At the hybrid DFT (HSE06) level, As4 Ga3 In2 P1 (Cm) shows an energy of formation of -0.41 eV/atom.

At the r2SCAN+rVV10 level, Ni2 Si2 Ta1 (I4/mmm) shows an energy of formation of -0.53 eV/atom.

According to DFT-PBEsol, NbRuAs (F-43m) has an energy of formation of -0.48 eV/atom.

According to r2SCAN+D3(BJ), SrZnAsI (R-3m) has an energy of formation of -1.29 eV/atom.